DFT results

Crystal & Symmetry & Theory & Remark & Result \\
\hline
triclinic LiH2PO4·H2O & P1 & r2SCAN+D4 & - & cell volume per atom 8.8 Å3/atom \\
Bi3Se4Br & C2/m & r2SCAN+rVV10 & - & cell volume per atom 28.8 Å3/atom \\
La3Co2Ta2O12 & P1 & DFT (PBE) & - & ΔEf -2.61 eV/atom \\
α-Sr2VO4 & I4/mmm & r2SCAN meta-GGA & the magnetic order is undecided & magnetic moment per atom 0.14 μB/atom \\
Cs2Co2O3(O2) & P21/c & r2SCAN+U & - & magnetic moment per atom 0.00 μB/atom \\
orthorhombic NaIn4Br5 & Cmcm & r2SCAN+rVV10 & - & ΔEf -0.91 eV/atom \\
tetragonal Rb3Cr(O2)4 & I-42m & PBEsol+DMFT at 600 K, paramagnetic & - & largest single-axis instantaneous local moment from dynamical mean-field theory 1.84 Bohr magnetons; largest long-lived local moment of the paramagnet along a single axis from dynamical mean-field theory 1.1 Bohr magnetons; paramagnetic DFT+DMFT gap 2.1 eV \\
hexagonal TaNiP & P-62m & DFT (PBE) & - & cell volume per atom 13.1 Å3/atom \\
orthorhombic CrB & Cmcm & r2SCAN meta-GGA & - & shear modulus 234 GPa; elastic modulus 545 GPa \\
orthorhombic Sr2La2Fe4O11 & Amm2 & r2SCAN meta-GGA & - & magnetic moment per atom 0.00 μB/atom \\
Sr2Fe2OSe2F2 & I4/mmm & HSE06 hybrid DFT & - & theoretical band gap Eg 2.81 eV \\
FeWCl5 & C2/m & r2SCAN+U+rVV10 & - & density 4.19 g/cc \\